We ran rev-vdW-DF2 on the band of the rock of CH3 bonded to C (mixed with the twist of CH2 bonded to C and Zn; the higher in wavenumber of 2 such; one mode per cell) at the reacting site after the step O-SiMe3* + ZnEt2 → O-ZnEt* + SiMe3Et (earlier: SiMe3(NMe2) binds at O-H and loses NMe2 as HNMe2) on α-cristobalite SiO₂(101) surface with 4.9 single silanol groups per nm² (A_cell = 1.6 nm²) (remark: such values missed their lab check in r2SCAN+rVV10; the product may have lower forms) and found that its harmonic frequency is 1210 cm^-1.